Calculated properties

Calculations on L12 AgCu3 with DFT-r2SCAN yield a theoretical density of 9.578 g/cm3, a mean NN distance of 2.635 Å, a lattice parameter along the a axis of 3.727 Å and a mean bond length between the Ag site and its 12 nearest neighbours of 2.635 Å. Calculations on tetragonal Cs2PtCl4IBr [I4mm] with DFT-r2SCAN yield a theoretical density of 4.496 g/cm3, a mean NN distance of 2.702 Å, a lattice parameter along the a axis of 7.782 Å, a c of 9.873 Å and a mean bond length between the Pt site and its 6 nearest neighbours of 2.426 Å. With DFT-HSE06, we obtain for orthorhombic YZrNO2 [I212121] a theoretical density of 5.683 g/cm3, a mean NN distance of 2.143 Å, a lattice parameter along the a axis of 5.636 Å, a unit-cell edge length b of 5.778 Å, a c of 8.116 Å and a mean bond length between the Zr site and its 6 nearest neighbours of 2.136 Å. Calculations on monoclinic Ca2NbO3 [C2/m] with DFT-r2SCAN yield a theoretical density of 4.922 g/cm3 and a lattice angle β of the conventional cell of 124.3 deg. Calculations on triclinic TiGeSe4O12 [P-1] with DFT-r2SCAN yield a theoretical density of 3.842 g/cm3, a mean NN distance of 1.735 Å, a lattice parameter along the a axis of 5.147 Å, a unit-cell edge length b of 7.061 Å, a c of 7.475 Å and a mean bond length between the Ge site and its 6 nearest neighbours of 1.896 Å. Calculations on RhNi7 [Fm-3m] with DFT-PBEsol yield a theoretical density of 9.797 g/cm3, a mean NN distance of 2.488 Å, a lattice parameter along the a axis of 7.036 Å and a mean bond length between the Ni site and its 12 nearest neighbours of 2.488 Å. With DFT-r2SCAN, we obtain for trigonal ordered Ta0.5Nb0.5Pt2 [P-3m1] a theoretical density of 17.72 g/cm3, a mean NN distance of 2.710 Å, a lattice parameter along the a axis of 5.200 Å, a c of 8.437 Å and a mean bond length between the Pt site and its 6 nearest neighbours of 2.602 Å. With DFT-r2SCAN, we obtain for In3Ga2NAs4 [Cm] a theoretical density of 5.718 g/cm3, a mean NN distance of 2.323 Å, a lattice parameter along the a axis of 13.29 Å, a unit-cell edge length b of 4.046 Å, a c of 9.900 Å and a lattice angle β of the conventional cell of 119.5 deg. Calculations on cubic MnCo2Pb [Fm-3m] (uniaxial strain ∥ [001]: +0.75%) with DFT-PBEsol yield a theoretical density of 11.65 g/cm3, a mean NN distance of 2.601 Å, a distance from cobalt to the closest atom in its first coordination shell of 2.601 Å, a maximum first-shell Co–neighbour separation r_max of 2.601 Å and a mean strain normal to the load axis of -0.294 %. Calculations on triclinic NaLiInGaS4 [P1] with DFT-PBEsol yield a theoretical density of 3.023 g/cm3, a mean NN distance of 2.353 Å, a lattice parameter along the a axis of 6.813 Å, a unit-cell edge length b of 6.816 Å and a c of 13.35 Å. With DFT-PBEsol, we obtain for Sc4RhCo3 [P4/mmm] a theoretical density of 6.380 g/cm3, a mean NN distance of 2.679 Å, a lattice parameter along the a axis of 3.108 Å, a c of 12.38 Å and a mean bond length between the Rh site and its 8 nearest neighbours of 2.732 Å. Calculations on rhombohedral CoCu [R-3m] with DFT-PBEsol yield a theoretical density of 9.364 g/cm3, a mean NN distance of 2.458 Å, a lattice parameter along the a axis of 2.458 Å, a c of 12.46 Å and a minimum Cu–neighbor distance d_min of 2.458 Å. Calculations on cubic EuRh2 [Fd-3m] (-2.4% isotropic strain within the (001) plane) with DFT-PBEsol yield a theoretical density of 11.46 g/cm3, a mean NN distance of 2.744 Å, a distance from europium to the closest atom in its first coordination shell of 3.053 Å, a maximum first-shell Eu–neighbour separation r_max of 3.231 Å and an out-of-plane strain normal to (001) of 2.902 %. Calculations on tetragonal Fe5Te4 [I4/m] with DFT-PBEsol yield a theoretical density of 8.044 g/cm3, a mean NN distance of 2.540 Å, a lattice parameter along the a axis of 9.213 Å, a c of 3.841 Å and an average distance from the Fe site to its first coordination shell of 2.578 Å. With DFT-r2SCAN, we obtain for tetragonal Zr4CrS4 [I4/m] a theoretical density of 5.289 g/cm3, a mean NN distance of 2.602 Å, a lattice parameter along the a axis of 9.796 Å, a c of 3.567 Å and a mean bond length between the Zr site and its 7 nearest neighbours of 2.686 Å. With r2SCAN+rVV10, we obtain for trigonal InSb4Se7 [P-3m1] a theoretical density of 5.964 g/cm3, a mean NN distance of 2.833 Å, a lattice parameter along the a axis of 4.052 Å, a c of 22.61 Å and an average distance from the Se site to its first coordination shell of 2.896 Å.